First-principles data

Formula & Symmetry & Theory & Formation energy [eV atom⁻¹] \\
\hline
ScRhGa₅ & No. 123 & MS1 & -0.62 \\
Hf₂TiS₃Se₂Te & No. 8 & rVV10 & -1.30 \\
NaK₃Br₄ & No. 65 & PBEsol & -1.79 \\
CdIn₄P₄Se & No. 160 & r²SCAN & -0.44 \\